Simulation summary

| compound | symmetry | case | method | remark | surface formation energy [J/m²] | experiment |
|---|---|---|---|---|---|---|
| (110) fct FePt surface | - | 3.8 Å film | WC | doubtful: it includes the strain energy of another functional's geometry | 2.42 | - |
| (11-20) CuPt-ordered In$_2$PAs surface | R3m, rhombohedral | 4.2 Å film | r2SCAN meta-GGA | - | 0.52 | - |
| zirconium oxide ZrO$_2$ | P4$_2$/nmc, tetragonal | (101) surface plane, 14.7 Å film | DFT-LDA | doubtful: it includes the strain energy of another functional's geometry | 1.51 | ZrO2 (tetragonal, P42/nmc): mean surface energy 0.9 J/m² (nanostructure, surface enthalpy, nanocrystalline samples, area from XRD crystallite size, oxide melt solution calorimetry) |
| (010) Bi2Ir surface | P2_1/c | film thickness 10.2 Å | DFT (PBEsol) | - | 0.91 | - |